DFT results

Within HSE06 hybrid DFT, a N–H defect pair (N_{As}–H_{i}) in zinc-blende GaAs (F-43m) (total magnetic moment 1 μB for q = 0 and 0 μB for q = -1, metastable configuration at q = -1) (remark: such barriers missed their lab check, and real ones can be far lower) is found to have a classical electron capture barrier at charge 0 from the configuration coordinate diagram of 0.07 eV, a non-radiative electron-capture barrier by Marcus theory, starting from charge state 0 of 0.07 eV and a Marcus barrier for hole capture in charge state -1 of 0.90 eV.
Ge on Al's site next to a vacancy of N in wurtzite AlN (P63mc) (net spin 0 μB at charge +2 and 1 μB at charge +1) was studied in r2SCAN meta-GGA (remark: from an extrapolated curve; such barriers missed their lab check, and real ones can be far lower), where its classical electron capture barrier at charge +2 from the configuration coordinate diagram equals 0.70 eV.
Within HISS, Al on Ga's site next to a vacancy of Ga in wurtzite GaN (P63mc) (net spin 3 μB at charge 0 and 2 μB at charge -1) (remark: the spin is unsure; from an extrapolated curve; such barriers missed their lab check, and real ones can be far lower) is found to have a classical electron capture barrier at charge 0 from the configuration coordinate diagram of 0.82 eV and a classical thermal barrier for hole capture from the 1D configuration-coordinate model, starting charge state -1 of 0.54 eV.
Within DD-r2SCAN, a N–N defect pair (N_{O}–N_{O}) in monoclinic HfO2 (P21/c) (first O site 4-coordinate by Hf, mean 2.20 Å, second O site 4-coordinate by Hf, mean 2.20 Å, spin-only moments 1 μB (charge -1) and 0 μB (charge -2), charge -2 in a higher-lying local minimum) (remark: one charge is never the lowest (negative U); the pair isn't bound at some charges; the host also self-traps holes; from an extrapolated curve; such barriers missed their lab check, and real ones can be far lower) is found to have a classical thermal barrier for hole capture from the 1D configuration-coordinate model, starting charge state -2 of 0.75 eV.